Simulation summary

[GGA-PBEsol] ZrIn2, (001) film, about 14 Å thick: electronic density of states near the Fermi level (within about 0.2 eV) = 0.402 states/eV per atom